At the r²SCAN level, C on N's site with added H near the interface of Al2O3 on GaN(0001) (at a depth of 1.5 Å in GaN, measured from interface 1 between its Ga face (0001) and Al2O3) (remark: one site in one model; its depth differs with its charge; not checked against measurements) shows a binding energy (positive if bound) relative to interstitial H 5.1 Å into the GaN (Fermi level at mid-gap of GaN) of 1.57 eV and a binding energy (positive if bound) relative to interstitial H 5.1 Å into the GaN (Fermi level at the CBM of GaN) of 1.35 eV.